DFT results

| compound | symmetry | case | functional | remark | result |
|---|---|---|---|---|---|
| hydroxylated hexagonal La2O3(0001), with 10.0 OH per nm² | - | surface O atom (bonded to 2 La, and to Ti of the adsorbate; 0.1 Å below the adsorbate-free surface's top heavy atom) beside the adsorbed product of the step O-H* + Ti(NMe2)4 → O-Ti(NMe2)3* + HNMe2, coverage 0.83 per nm² | PBEsol ΔSCF on r2SCAN+rVV10 geometries | its lab check passed, but had no case like this; one of several forms of this termination; the surface is metastable, as it has a lower form; the substrate's O line converged slowly; the product may have lower forms; a little less sure, as it converged slowly | O 1s relative binding energy (substrate line set to zero) 0.69 eV |
| *SiHF → *SiH + *F on the Co/Si-terminated CoSi2(110) facet | - | - | harmonic transition-state theory on RPBE//rev-vdW-DF2 | - | log₁₀ of the forward rate constant kf (s⁻¹) at 200 °C 5.2; log₁₀ of the forward rate constant kf (s⁻¹) at 300 °C 6.4; log₁₀ of the forward rate constant kf (s⁻¹) at 400 °C 7.3; log10 of the reverse rate constant in s⁻¹ at 300 °C, per site at unit coverages 4.3 |
| zero-bias junction of w-Al0.67Sc0.33N(0001) with Ti-terminated TiN(111) on both sides | - | 8 cation planes thick, ordered alloy with zigzag chains of the rarer cation, rock-salt TiN strained to fit the film, abrupt single-domain model, polarized from bottom to top, with one added H atom in the layer of cation plane 7 from the bottom, one per 55 Å², neutral cell, planes counted from the interface that the polarization points away from | r2SCAN+rVV10 | not checked against measurements; the electrode is strained by up to 5.6% | out-of-plane polar shift between the cation and anion sublattices at cation layer 7 0.59 angstrom; out-of-plane polar shift between the cation and anion sublattices at cation layer 8 0.64 angstrom |
| trigonal Ta2N | P-31m | vacancy-assisted Ir migration, Ta-substitutional, in a pair with V_Ta, rich limits at Δμi = 0 or zero vacancy formation energy, whichever is reached first, without other compounds | RPBE on r2SCAN geometries | the same calculation in r2SCAN missed its lab check; diffusion in real samples may be far faster | Q with thermal equilibrium vacancies (Ta-rich limit) 4.90 eV; Q with thermal equilibrium vacancies (N-rich limit) 3.72 eV |